Calculated properties

Ca$_3$YHf$_2$As$_6$ (C2/m)
functional: HSE
average DOS within approximately ±0.4 eV of the Fermi level: 0.225 states/eV per atom

NbRu$_2$Al (Fm$\bar{3}$m), $\mathrm{Mg_{Al}}$ defect, 1 in 8
functional: GGA-PBEsol
average DOS within approximately ±0.4 eV of the Fermi level: 0.273 states/eV per atom

CaAg6Ga4 (P-6m2), Zn substituting for Ga (10-fold site), 25% Zn
functional: GGA-PBEsol
average DOS within approximately ±0.4 eV of the Fermi level: 0.356 states/eV per atom

BaNb$_7$O$_9$ (P4/mmm), $\mathrm{Cd_{Nb}}$ defect (site 1 of 3), 1 in 14
functional: r²SCAN
remark: doubtful
average DOS within approximately ±0.4 eV of the Fermi level: 0.228 states/eV per atom

TiTa$_2$VSi$_8$ (C2), neutral $\mathrm{Va_{Si}}$ defect (next to 4 Si, 2 Ta, 1 Ti and 1 V), 36-atom cell
functional: HSE
average DOS within approximately ±0.4 eV of the Fermi level: 0.313 states/eV per atom

Zr2RuOsFe2Sn2 (P-42m)
functional: GGA-PBEsol
average DOS within approximately ±0.4 eV of the Fermi level: 0.365 states/eV per atom
mixing energy relative to ZrRuFeSn and ZrOsFeSn in the P$\bar{4}$3m structure: -0.524 meV per atom

TiMoS$_2$Te$_2$ (P$\bar{6}$m2), $\mathrm{Sc_{Mo}}$ defect, 1 in 4
functional: r2SCAN+rVV10
average DOS within approximately ±0.4 eV of the Fermi level: 0.616 states/eV per atom

K$_4$W$_2$OCl$_{10}$ (Fmmm), $\mathrm{Br_{Cl}}$ defect (3-fold site), 1 in 20
functional: HSE
remark: doubtful: the cells may differ in a second way, such as a distortion that only some of them made, so their differences needn't come from the stated change
average DOS within approximately ±0.4 eV of the Fermi level: 0.239 states/eV per atom

K3Ta2PbO9 (P-3m1)
functional: HSE
average DOS within approximately ±0.4 eV of the Fermi level: 0.387 states/eV per atom

Ba₂RuSnO₆ (Fm3̄m, no. 225)
functional: r²SCAN
average DOS within approximately ±0.4 eV of the Fermi level: 0.349 states/eV per atom
degree of spin polarisation around E$_F$: -91.23 %
largest on-site spin moment: 1.415 μ_B

Ti$_4$CrCN$_4$ (C2/m), neutral $\mathrm{V_{Ti}}$ defect (next to 2 C and 4 N), 30-atom cell
functional: HSE
remark: not the ground state; doubtful: the average over energy may be far from the value at the Fermi level itself, and can even change the other way
average DOS within approximately ±0.4 eV of the Fermi level: 0.199 states/eV per atom

Hf$_3$Ta$_2$S$_2$Se$_8$ (P1), $\mathrm{I_{Se}}$ defect (site 1 of 8), 1 in 16
functional: HISS
average DOS within approximately ±0.4 eV of the Fermi level: 0.125 states/eV per atom

Heusler TaCo$_2$Al, $\mathrm{Li_{Al}}$ defect, 1 in 8
functional: HSE
average DOS within approximately ±0.4 eV of the Fermi level: 0.290 states/eV per atom
degree of spin polarisation around E$_F$: 30.57 %
total spin magnetic moment of the cell: 14.11 μ_B
largest on-site spin moment: 1.321 μ_B

NbPd$_5$Zn (P4/mmm)
functional: r²SCAN
average DOS within approximately ±0.4 eV of the Fermi level: 0.234 states/eV per atom

Mg$_7$Sc (Fm$\bar{3}$m), neutral $\mathrm{V_{Sc}}$ defect, 64-atom cell
functional: GGA-PBEsol
average DOS within approximately ±0.4 eV of the Fermi level: 0.700 states/eV per atom

SrAl$_{12}$ (C2/m)
functional: BEEF-vdW
average DOS within approximately ±0.4 eV of the Fermi level: 0.422 states/eV per atom

Mo$_7$CrN$_8$ (P3m1), $\mathrm{F_{N}}$ defect (site 4 of 4), 12.5% F
functional: DFT-LDA
average DOS within approximately ±0.4 eV of the Fermi level: 0.465 states/eV per atom

Y$_2$Ge$_2$Bi (P4/mbm), $\mathrm{Sb_{Bi}}$ defect, 1 in 6
functional: r2SCAN+SOC
average DOS within approximately ±0.4 eV of the Fermi level: 0.508 states/eV per atom

Mg3Ag2Ga9 (Immm), Li substituting for Ag, 25% Li
functional: GGA-PBEsol
average DOS within approximately ±0.4 eV of the Fermi level: 0.290 states/eV per atom

RuCo2PtAl4 (C2/m)
functional: HSE
average DOS within approximately ±0.4 eV of the Fermi level: 0.222 states/eV per atom

Zr2PtPdAl2 (P-6m2), neutral Al-on-Zr antisite, 36-atom cell
functional: HSE
average DOS within approximately ±0.4 eV of the Fermi level: 0.456 states/eV per atom

ZnAl (P4/nmm), neutral $\mathrm{Zn_{Al}}$ defect, 32-atom cell
functional: HSE
remark: doubtful
average DOS within approximately ±0.4 eV of the Fermi level: 0.297 states/eV per atom

MgZr$_2$Mo (P4/mmm), neutral $\mathrm{Mo_{Mg}}$ defect, 32-atom cell
functional: GAM
average DOS within approximately ±0.4 eV of the Fermi level: 1.037 states/eV per atom

TiTa5C3 (R3), Mo substituting for Ta (site 2 of 3), 1 in 20
functional: r²SCAN
average DOS within approximately ±0.4 eV of the Fermi level: 0.379 states/eV per atom

Hf2Zr4Nb2CN7 (C2/m), close pair
functional: r2SCAN+D3(BJ)-ATM
average DOS within approximately ±0.4 eV of the Fermi level: 0.346 states/eV per atom

ordered Hf$_{0.5}$Ti$_{0.5}$As$_{0.5}$P$_{0.5}$ (P6$_3$mc), neutral $\mathrm{V_{Ti}}$ defect, 32-atom cell
functional: HSE
average DOS within approximately ±0.4 eV of the Fermi level: 0.337 states/eV per atom

Zr$_4$NiGa (I422)
functional: HSE
average DOS within approximately ±0.4 eV of the Fermi level: 0.838 states/eV per atom

NiAg$_2$Al$_4$ (I4mm)
functional: GGA-PBEsol
average DOS within approximately ±0.4 eV of the Fermi level: 0.389 states/eV per atom

Mo$_4$C$_3$Si (Pmm2), neutral $\mathrm{Si_{C}}$ defect (site 3 of 3), 32-atom cell
functional: vdW-DF3-opt1
average DOS within approximately ±0.4 eV of the Fermi level: 0.381 states/eV per atom

In4AlPSb4 (R3m)
functional: GGA-PBEsol
average DOS within approximately ±0.4 eV of the Fermi level: 0.056 states/eV per atom

Nb$_5$WC$_2$N$_4$ (Imm2), neutral $\mathrm{V_{N}}$ defect (next to 6 Nb), 24-atom cell
functional: HSE
average DOS within approximately ±0.4 eV of the Fermi level: 0.226 states/eV per atom

YRhSb (F$\bar{4}$3m), $\mathrm{Lu_{Y}}$ defect, 1 in 8
functional: GGA-PBEsol
average DOS within approximately ±0.4 eV of the Fermi level: 0.908 states/eV per atom